{"formula": "hexagonal Y6Cu6Te2Se", "sg": "P-62m, no. 189", "xc": "mBEEF", "remark": "doubtful: it includes the strain energy of another functional's geometry", "mixing enthalpy with respect to P-6m2 Y2Cu2Te and P-6m2 Y2Cu2Se [meV/atom]": 5.128}